DD-RSH-CAM predicts that a Mn atom occupying a Si lattice site (Mn_Si) in zircon (ZrSiO4) has a Mn–O nearest-neighbour bond length for charge -1 of 1.82 Å, a displacement of Mn from the lattice site in charge state -1 of 0.00 Å, a Mn–O nearest-neighbour bond length for charge -2 of 1.92 Å and a displacement of Mn from the lattice site in charge state -2 of 0.00 Å.
DFT-r2SCAN predicts that an In atom (bonded to 5 O; 3.42 Å from the defect) at an O vacancy with one H 2.2 Å away (charge -1; as H on metal; the missing O was bonded to 1 Ga and 2 Zn; the metals nearest to the vacant site are Zn at 1.6 Å, Ga at 1.7 Å, Zn at 1.7 Å, Zn at 2.7 Å and Zn at 3.3 Å) in amorphous InGaZnO4 (remark: such values missed their lab check, which had only other elements; a learned potential made the glass; it may ionize in a larger cell; metals trap two of the electrons, and in HSE06 such forms are almost never as stable as charge +1) has a ¹¹⁵In NQCC (C_Q) of -158 MHz and an electric field gradient asymmetry parameter of 0.64.